Within SCAN, Pb<sub>4</sub>As<sub>2</sub>S<sub>5</sub>Te<sub>2</sub> (R-3m) (at the lattice parameters of Pb<sub>4</sub>Sb<sub>2</sub>S<sub>5</sub>Te<sub>2</sub>) is found to have a calculated electronic band gap of 0.5 eV.
Within r²SCAN+rVV10, CsBiF6 (R-3) (+0.5% biaxial strain in the (0001) plane) is found to have a calculated electronic band gap of 3.4 eV.
ordered In<sub>0.5</sub>Ga<sub>0.5</sub>P<sub>0.625</sub>As<sub>0.375</sub> (Cm) (Cm ordered phase, 50% dissimilar pairs) was studied in PBE, where its calculated electronic band gap equals 0.3 eV.
Within PBE, ordered Ge<sub>1.5</sub>Si<sub>1.5</sub>N<sub>4</sub> (Imm2) ((001) plane strained biaxially by -2%) is found to have a calculated electronic band gap of 2.1 eV.
Within HSE06@PBE, CuPt-ordered GaP<sub>0.5</sub>As<sub>0.5</sub> (R3m) is found to have a calculated electronic band gap of 2.0 eV. As measured, GaP0.5As0.5 (alloy, F-43m) has a band gap of 2.05 eV.
Within PBEsol, cubic perovskite AgTaO<sub>3</sub> ((001) plane strained biaxially by -3%) is found to have a calculated electronic band gap of 1.6 eV.
Co<sub>2</sub>PBr (P-6m2) was studied in r²SCAN, where its calculated electronic band gap equals 0.0 eV.
ordered Rb<sub>0.5</sub>K<sub>0.5</sub>H<sub>2</sub>N (Pm) (uniaxial strain ε = +1.5% along [100]) was studied in HSE06, where its calculated electronic band gap equals 3.7 eV.
BaBF<sub>4</sub>I (F-43m) (at the lattice parameters of SrBF<sub>4</sub>I) was studied in HSE06, where its calculated electronic band gap equals 6.3 eV.
Zn<sub>2</sub>GeTe<sub>3</sub> (P3m1) was studied in LDA+SOC, where its calculated electronic band gap equals 0.5 eV.
Within PBEsol, NiCuSn<sub>2</sub> (P-3m1) is found to have a calculated electronic band gap of 0.0 eV.
LuLaRu<sub>6</sub>Ge<sub>4</sub> (P6/mmm) (under 3 GPa) was studied in PBE, where its calculated electronic band gap equals 0.0 eV.
Within GW (G0W0 from PBE), LiSbSe<sub>2</sub> (Cm) (remark: doubtful: the gap is so narrow that the bands may be crossed or inverted) is found to have a calculated electronic band gap of 0.1 eV.
tetragonal BaTiO<sub>3</sub> (uniaxial strain ε = -0.5% along [100]) was studied in GW (G0W0 from PBE), where its calculated electronic band gap equals 3.3 eV. Experimentally, unstrained BaTiO3 (tetragonal, P4mm) has a band gap of 3.3 eV.
Within r²SCAN, ordered K<sub>0.5</sub>Li<sub>0.5</sub>BiO<sub>3</sub> (R3) is found to have a calculated electronic band gap of 0.5 eV.
vacancy-ordered double perovskite K<sub>2</sub>TiCl<sub>6</sub> (uniaxial strain ε = +0.8% along [110]) was studied in PBE, where its calculated electronic band gap equals 2.1 eV.